Compound, Symmetry, Case, Theory, Remark, Result
bare Cu(111), -, "ordered monolayer of the thiol C12H10S (R-SH → RS* + ½ H2, R = biphenyl-4-yl), 3.64 molecules per nm², 1 per cell", rev-vdW-DF2, this kind of calculation missed its lab check; without the metal adatoms that real thiolates bind; such tilts were far too large, angle between the chain axis and the surface normal 40 degrees
"transfer of one H atom from adsorbed cyclo[CH2CH2CH2CH2CHCH] to the surface, giving cyclo[CH2CH2CH2CHCHCH]*, on the silicon-terminated (110) facet of Mo5Si3", -, -, harmonic transition-state theory on RPBE//rev-vdW-DF2, -, "base-10 logarithm of the forward reaction rate constant in s⁻¹ at 200 °C 3.6; base-10 logarithm of the forward reaction rate constant in s⁻¹ at 300 °C 5.2; base-10 logarithm of the forward reaction rate constant in s⁻¹ at 400 °C 6.3; 300 °C reverse rate constant per site at unit coverages, log10(k/s⁻¹) 8.4; log10 of the reaction probability per gas-surface collision at 300 °C -10.4"
surface reaction NH_ad → H_ad + N_ad on the Ni termination of δ-Ni2Si(100) (unit cell with b < a < c), -, -, r2SCAN+rVV10//rev-vdW-DF2, the same calculation in rev-vdW-DF2 missed its lab check, forward activation barrier from the adsorbed reactant 1.49 eV
initially clean TiN(100) surface with F added to a coverage of 8.4 × 10¹⁴ cm⁻², -, "recoil ejection of F from the surface, kick along the outward normal to the F atom, which has 1 F-Ti bond to the surface and is outermost, 0.71 nm² cell at 0 K, one trajectory after a recoil of 6.553 eV", r2SCAN molecular dynamics, -, E⊥(F) at t = 6.92 fs 4.94 eV; E⊥(F) at t = 15.3 fs 3.11 eV; E⊥(F) at t = 24.01 fs 2.06 eV; E⊥(F) at t = 36.91 fs 1.39 eV; E⊥(F) at t = 52.22 fs 1.06 eV
amorphous InGaZnO4 with an O vacancy, -, -, HISS + transition-state theory with r2SCAN prefactors, a learned potential made the glass; not checked against measurements, "sample-to-sample spread (σ) of the diffusion activation energy Ea, q = +2, over 100–400 °C 0.20 eV"
isolated slab with 8 metal-atom layers built from bulk ferroelectric Pca21 HfO2 in the (110) orientation, -, "polar axis c, with 3 × (O replaced by 2 F) on each face per 36 Å² cell", LDA on r2SCAN+rVV10 geometries, not checked against measurements, "bulk energy difference ΔE, parent phase minus monoclinic (P21/c) phase 48.6 meV per cation"
hydrogenated amorphous silicon carbonitride (SiCN:H) with 39% H (modelled as Si36N22C28H54), -, "reaction Si-N + NH3 → Si-NH2 + H-N of one molecule with one Si-N bond, at one 1.77 Å bond picked for a low transition state, with the attacked Si bonded to 3 N and 1 C, and the leaving N to 3 Si at angles of 118° and 122° to the bond", rev-vdW-DF2 on r2SCAN+rVV10 geometries, "barely checked against measurements; the glass is a bond-switching model; probably about 0.2 eV too low, to judge by coupled cluster on molecules", saddle-point energy (isolated molecule + pristine glass taken as zero) 0.82 eV; activation barrier ΔE‡ referenced to the molecule's most stable precursor state at the bond 1.21 eV
pair of neutral Ar and Y atoms in vacuum, -, "lowest electronic state found, spin-unrestricted", scalar-relativistic r2SCAN, -, expectation value of S² at a separation of 0.25 Å 0.78; expectation value of S² at a separation of 0.3 Å 0.79; expectation value of S² at a separation of 0.35 Å 0.81; expectation value of S² at a separation of 0.4 Å 0.75; expectation value of S² at a separation of 0.45 Å 0.75; expectation value of S² at a separation of 0.5 Å 0.75
pseudomorphic Rh overlayer on clean cubic TaN(100), -, -, RPBE, "the same calculation in r2SCAN+rVV10 missed its lab check on wetting; includes a change of the substrate itself; a form with a torn or sheared substrate is lower; a soft, vacancy-free slab, unlike the real crystal; the slab's layers can slide, which moves energies by 0.2 eV", "layer 3 addition energy per atom, relative to the equilibrium bulk metal 0.07 eV"
single fluorine atom adsorbed on a suspended GaSe monolayer, -, -, HSE06 hybrid DFT, -, most stable charge state for EF at midgap 0.00 e; maximum stable defect charge q_max 1 e; most negative stable charge state -1 e
hydrogenated amorphous silicon carbide (SiC:H) with 42% H (modelled as Si40C44H60), -, "one Kr atom, at one cell's lowest site, centred 1.64 Å from the nearest atom of the undisturbed glass, closest contact Kr to H 2.37 Å, at rest", r2SCAN+rVV10, the glass is a bond-switching model, QTAIM charge of Kr 0.00 e; displacement of the most displaced atom of the amorphous host 1.17 angstrom; glass strain energy 0.38 eV
GaN, P63mc, "Si on Ga's site at the threading edge (a-type) dislocation, Burgers vector 1/3⟨11-20⟩, line along [0001], glide plane (1-100), core structure: 8 ring, one defect per 10.4 Å of line", r2SCAN meta-GGA, "this method missed its lab check in Si; the clean core has a lower form, which was corrected for", "defect–dislocation binding energy for q = +1, positive for attraction 1.05 eV"